A vacant O site in weberite-type La3O7Ta [Cmcm] (16h position, fractional coordinates 0.12, 0.32, 0.53) was studied in r2SCAN with HSE06 band edges (remark: further charges may be stable; By its imaginary polar vibration the perfect crystal would distort at 0 K, and these numbers are for the undistorted form), where its number of unpaired electrons per defect of charge +2 equals 0.00, its number of unpaired electrons per defect of charge +1 equals 1 and its number of unpaired electrons per defect of charge -1 equals 1.
Within DFT-r2SCAN, a single silicon impurity atom in WC-type tungsten mononitride (remark: it replaces W) is found to have a heat of solution ΔH_sol at the solubility limit of 2.98 eV and a volume change of the host lattice of -0.9 Å³ per solute atom.